Calculated properties

r²SCAN+rVV10 predicts that WCd7Zn8Sn16Sb32 in P-4 has a shear modulus of 23 GPa and a modulus of elasticity in tension of 59 GPa.

DFT-r2SCAN gives WBe3 in R-3m a crystal density of 9.13 g/cm^3, an E_hull (compound itself excluded from the hull) of 28 meV per atom, a cohesive energy of the solid of 5.06 eV/atom and a total DOS at the Fermi energy of 0.16 per eV per atom.

DD-r²SCANH with spin-orbit coupling gives Na2Se2O7 in P-1 a theoretical band gap Eg of 7.67 eV.

DFT-r2SCAN gives Cu2ZnSiTeS3(111) in Cm a specific surface energy of 0.46 J/m².